Ta<sub>10</sub>W(100) slab (C2/m), film thickness 17.5 Å / DFT (r2SCAN) / work function φ 3.57 eV
Ta<sub>5</sub>Mo<sub>4</sub>(110) slab (I4/mmm), film thickness 13.6 Å / r²SCAN+SOC / work function φ 4.77 eV
ScAuAgGa, thin (110)-oriented layer, thickness ≈ 9 Å, Zn substituted for the outermost Ag / DFT (LDA) / work function φ 4.33 eV
Hf2VN3 (P-3m1), (10-10) surface, 10.8 Å film / r²SCAN+SOC (remark: doubtful) / work function φ 3.75 eV